First-principles data

Q: What does PBE0 give for CaY2BeO5 (space group Pna21, #33)?
A: The enthalpy of formation is -3.34 eV/atom.